Compound & Space group & System & Theory & Remark & Result \\
\hline
AlFO & #62 & - & DFT-r2SCAN & - & bulk modulus K 104 GPa \\
P21/c La2SiO5(010) on Fm-3m TbN(100) & - & - & r2SCAN+rVV10 & - & work of separation W$_{sep}$ 0.798 J m-2; shortest interfacial contact distance 2.28 Å; interface dipole barrier 0.111 eV \\
Pd(001) on top of NaCl(001) & - & - & r2SCAN+rVV10 & this method failed a lab check: a work of adhesion's change between two substrates & work of separation W$_{sep}$ 0.630 J m-2; metal–substrate work of adhesion W$_{a}$ (not exceeding 2σ_metal) 0.633 J m-2; Young's contact angle 134 ° \\
Al(111)/hexagonal Si$_{3}$N$_{4}$(0001) & - & - & r2SCAN+rVV10 & - & shortest interfacial contact distance 1.90 Å; interface dipole barrier -0.619 eV \\
GeNiZr & #62 & - & DFT-r2SCAN & - & net magnetization 0.00 μB per atom \\
Hf$_{2}$NZn & #63 & (021) surface & DFT-r2SCAN & - & surface energy γ 2.16 J m-2 \\
Ag/BAs(110) contact & - & - & DFT-r2SCAN & - & interfacial energy per unit area (γ$_{int}$) 1.44 J m-2 \\
I4/mmm In(101) on Pnma Ca3SiO(110) & - & - & r2SCAN+rVV10 & - & shortest interfacial contact distance 2.61 Å; interface dipole barrier 1.07 eV \\
KN$_{3}$(001)/monoclinic Ga$_{2}$O$_{3}$(100) & - & - & r2SCAN+rVV10 & - & work of separation W$_{sep}$ 0.355 J m-2; shortest interfacial contact distance 2.20 Å; interface dipole barrier -0.363 eV \\
P63/mmc Ta2AlC(0001) on Fm-3m TiC(100) & - & - & r2SCAN+rVV10 & - & work of separation W$_{sep}$ 4.46 J m-2; shortest interfacial contact distance 2.21 Å; contact potential difference 0.539 eV \\
NiSi$_{2}$(111)/Hf$_{2}$S(0001) & - & - & r2SCAN+rVV10 & - & work of separation W$_{sep}$ 3.61 J m-2; shortest interfacial contact distance 2.52 Å; contact potential difference 0.194 eV \\
SrO(100) covered by TiAl$_{3}$(112) & - & - & r2SCAN+rVV10 with HSE06 band edges & this method failed a lab check: a barrier's change between two metals on one substrate & barrier height Φ$_{Bn}$ 0.725 eV; barrier height Φ$_{Bp}$ 4.05 eV \\